crystal & case & functional & result \\
\hline
reactant complex of the gas-phase protolysis Ta((CH3)3CN)(N(CH3)2)3 + CH3OH → Ta((CH3)3CN)(N(CH3)2)2(CH3O) + HN(CH3)2 & singlet state & ωB97X-D3(BJ) & H-N distance (bond that the reaction forms) 2.06 Å; H-N Mayer bond order (bond that the reaction forms) 0.03 \\
TS of the protolysis SiH₃N(CH₃)₂(g) + CH₃C(O)OH(g) → SiH₃OC(CH₃)(O)(g) + HN(CH₃)₂(g) & S = 0 pathway & ωB97X-D3(BJ) & H-N distance (forming bond) 1.25 Å; H-N Mayer bond order (forming bond) 0.50 \\